Simulation summary

| Crystal | Symmetry | Functional | Magnetic moment per atom [μB per atom] |
|---|---|---|---|
| Sb₃Se₄ | C2/m | r2SCAN+rVV10 | 0.0 |
| PdAsSe | Pbcn | r2SCAN+rVV10 | 0.0 |
| Cu₃In | I4/mmm | r2SCAN+rVV10 | 0.0 |
| Cu(NH₂)₂ | C2/m | r2SCAN+rVV10 | 0.0 |
| CaAl₂Si₂ | P3̄m1 | DFT-r2SCAN | 0.0 |
| ordered Hg₀.₂₅Zn₀.₇₅Te | Pmn2₁ | r2SCAN+rVV10 | 0.0 |
| GaPO₃ClF | P3 | r2SCAN+rVV10 | 0.0 |
| Al₃B₄ | Immm | DFT-r2SCAN | 0.0 |